First-principles data

MnPt4 (#87) by mBEEF (remark: not the ground state) → density of states N(E) averaged over approximately E_F ± 0.2 eV 1.109 states/eV per atom, spin polarization near the Fermi level 7.00 %, highest spin magnetic moment among all atomic sites 4.079 Bohr magnetons
Nb5Mo3 (P4/mmm), +2% biaxial strain in the (100) plane by WC → density of states N(E) averaged over approximately E_F ± 0.2 eV 0.836 states/eV per atom
ZrAg2In (#10) by r2SCAN (remark: doubtful) → density of states N(E) averaged over approximately E_F ± 0.2 eV 0.428 states/eV per atom, average band velocity magnitude at E_F 5.694 10⁵ m/s, G_H 26.18 GPa, Young's modulus (Voigt–Reuss–Hill average) 71.82 GPa, direction-averaged Drude plasma frequency 4.823 eV, ⟨ρλ⟩ (orientational average) 15.07 10⁻¹⁶ Ω m²
WGe2 (tungsten digermanide) (#139), -1% uniaxial strain along [110] by SCAN → density of states N(E) averaged over approximately E_F ± 0.2 eV 0.189 states/eV per atom, average band velocity magnitude at E_F 4.798 10⁵ m/s
MoO2I2 (C2/c) by rev-vdW-DF2 → density of states N(E) averaged over approximately E_F ± 0.2 eV 0.204 states/eV per atom
WN (tungsten mononitride) (#194) by PBEsol → density of states N(E) averaged over approximately E_F ± 0.2 eV 0.391 states/eV per atom, average band velocity magnitude at E_F 8.153 10⁵ m/s, direction-averaged Drude plasma frequency 8.729 eV, free-carrier plasma energy in the ab plane 9.493 eV, bare c-axis plasma frequency ω_p,c 6.955 eV, ⟨ρλ⟩ (orientational average) 5.794 10⁻¹⁶ Ω m²
RbMoSeO6 (#149), +3% uniaxial strain along [11-20] by WC → density of states N(E) averaged over approximately E_F ± 0.2 eV 0.201 states/eV per atom
Ga3AsSb2 (#156), at 6 GPa by optB86b-vdW → density of states N(E) averaged over approximately E_F ± 0.2 eV 0.028 states/eV per atom
LaPtIrGe2 (#119) by N12 → density of states N(E) averaged over approximately E_F ± 0.2 eV 0.645 states/eV per atom
Y3Au2Ga (P4/mmm) by PBEsol → density of states N(E) averaged over approximately E_F ± 0.2 eV 0.584 states/eV per atom
WC-type molybdenum phosphide, +2.25% shear strain between [11-20] and [1-100] by PBEsol → density of states N(E) averaged over approximately E_F ± 0.2 eV 0.390 states/eV per atom, average band velocity magnitude at E_F 6.222 10⁵ m/s, direction-averaged Drude plasma frequency 5.547 eV, ⟨ρλ⟩ (orientational average) 10.99 10⁻¹⁶ Ω m², strain energy per atom 2.623 meV per atom, shear component of the stress tensor 2.606 GPa
Fe3Co4Ge (#123) by PBEsol+SOC → density of states N(E) averaged over approximately E_F ± 0.2 eV 0.776 states/eV per atom, highest spin magnetic moment among all atomic sites 2.809 Bohr magnetons, largest single-atom μ_orb (magnitude) 0.073 Bohr magnetons
half-Heusler VNiSb, at 2.5 GPa by r2SCAN → density of states N(E) averaged over approximately E_F ± 0.2 eV 0.768 states/eV per atom, average band velocity magnitude at E_F 1.257 10⁵ m/s, spin polarization near the Fermi level 99.02 %, highest spin magnetic moment among all atomic sites 1.981 Bohr magnetons
Si2CGe (#115), -1.5% uniaxial strain along [100] by optB88-vdW → density of states N(E) averaged over approximately E_F ± 0.2 eV 0.063 states/eV per atom
SrNiBr6 (#166) by LDA (remark: doubtful: it relaxed to a cell whose proportions differ from the given one's by over 8%) → density of states N(E) averaged over approximately E_F ± 0.2 eV 0.282 states/eV per atom, G_H 12.77 GPa, Young's modulus (Voigt–Reuss–Hill average) 33.45 GPa, C11 32.72 GPa, C12 18.45 GPa, C13 33.14 GPa
Ge3Si2C (#156), +2.4% biaxial strain in the (11-20) plane, other dimensions held by r²SCAN+SOC → density of states N(E) averaged over approximately E_F ± 0.2 eV 0.064 states/eV per atom, strain energy per atom 15.04 meV per atom, average of the two in-plane principal stresses (tension taken as positive) 5.212 GPa
InAuSb2 (#115), on the lattice of InGaSb2 by TPSS → density of states N(E) averaged over approximately E_F ± 0.2 eV 0.534 states/eV per atom
NiMoP2 (#194) by HSE06 → density of states N(E) averaged over approximately E_F ± 0.2 eV 0.196 states/eV per atom
NiGe (nickel germanide) (#129) by HSE06 → density of states N(E) averaged over approximately E_F ± 0.2 eV 0.233 states/eV per atom, average band velocity magnitude at E_F 7.930 10⁵ m/s
PtSeTe (#12) by r²SCAN+D3(BJ) → density of states N(E) averaged over approximately E_F ± 0.2 eV 0.334 states/eV per atom
CaAg2As2 (I4/mmm) by PBEsol → density of states N(E) averaged over approximately E_F ± 0.2 eV 0.362 states/eV per atom, direction-averaged Drude plasma frequency 4.338 eV, free-carrier plasma energy in the ab plane 3.818 eV, bare c-axis plasma frequency ω_p,c 5.224 eV, ⟨ρλ⟩ (orientational average) 17.10 10⁻¹⁶ Ω m², ρ_0λ within the basal plane 21.77 10⁻¹⁶ Ω m²
Zr5Ru3 (#123), on the lattice of Ti5Ru3 by LDA → density of states N(E) averaged over approximately E_F ± 0.2 eV 0.521 states/eV per atom
SrNiAuAg (R3m) by HSE06 → density of states N(E) averaged over approximately E_F ± 0.2 eV 0.359 states/eV per atom, average band velocity magnitude at E_F 7.355 10⁵ m/s
Hf2NbSi (P4/mmm), on the lattice of Hf2NbGa by PBEsol → density of states N(E) averaged over approximately E_F ± 0.2 eV 0.759 states/eV per atom, average band velocity magnitude at E_F 3.408 10⁵ m/s, direction-averaged Drude plasma frequency 4.203 eV, free-carrier plasma energy in the ab plane 4.592 eV, bare c-axis plasma frequency ω_p,c 3.289 eV, ⟨ρλ⟩ (orientational average) 11.85 10⁻¹⁶ Ω m²